Simulation summary

RbSrI3 [Pnma] | B3LYP | calculated electronic band gap: 5.06 eV
Ti3NiSi8 [Cmmm], on the lattice of Co3NiSi8 | revPBE | calculated electronic band gap: 0.00 eV